{"compound": "AuPb", "space_group": "#11", "method": "WC", "density of states N(E) averaged over approximately EF ± 0.2 eV [states/eV per atom]": 0.411}
{"compound": "Sr2Ir2AlSi", "space_group": "P4mm", "method": "vdW-DF-cx", "density of states N(E) averaged over approximately EF ± 0.2 eV [states/eV per atom]": 0.484}
{"compound": "SrMg2P2O8", "space_group": "#147", "method": "DFT-r2SCAN", "heat of formation [eV atom⁻¹]": -2.99}
{"compound": "Ta5Ru", "space_group": "Cmmm", "method": "DFT-HSE06", "heat of formation [eV atom⁻¹]": -0.25}